Formula & System & Functional & Remark & Result \\
\hline
borophosphosilicate glass (Si28B6P4O75, B:P:Si = 3:2:14) & reaction B-O + H2S → B-SH + H-O of one molecule with one B-O bond, at one 1.37 Å bond picked for a low transition state, with the attacked B bonded to 3 O, and the leaving O to 1 B and 1 Si at an angle of 127° to the bond, before the molecule comes & r2SCAN+rVV10 & the glass is a bond-switching model & Bader charge of the attacked B 2.43 e; Bader charge of the leaving O -1.62 e \\
a-BN (sp²) & reaction B-N + H2S → B-SH + H-N of one molecule with one B-N bond, single representative site, r(B–N) = 1.46 Å, 3 N on the target B, 3 B on the leaving N, angles to the bond 121°/129°, before the molecule is introduced & r2SCAN+rVV10 & the glass is a bond-switching model & Bader charge of the attacked B 2.26 e; Bader charge of the leaving N -2.27 e \\
SiBCN (amorphous, 8 at% H, model formula Si28B24N54C8H10) & reaction B-C + HBr → B-Br + H-C of one molecule with one B-C bond, at one 1.72 Å bond picked for a low transition state, with the attacked B bonded to 1 N and 2 C, and the leaving C to 4 B at angles of 87°, 109° and 119° to the bond, before the molecule comes & r2SCAN+rVV10 & the glass is a bond-switching model & Bader charge of the attacked B 1.93 e; Bader charge of the leaving C -2.48 e \\